| formula | system | functional | remark | d(C_mol···H_inh), shortest [Å] | Δz of the precursor's Mo from the undisturbed layer's top heavy atom, positive above it [Å] | q$_{Bader}$ of the adsorbed molecule [e] |
|---|---|---|---|---|---|---|
| bare TiN(100) | dicarbonyl(methylcyclopentadienyl)(nitrosyl)molybdenum adsorbed on a full inhibitor layer of aniline (bound by aniline → C6H6N* + ½ H2; 4.5 per nm²), 1.78 nm² cell | r²SCAN+rVV10 | its electronic state is in doubt | 2.63 | 3.5 | -0.01 |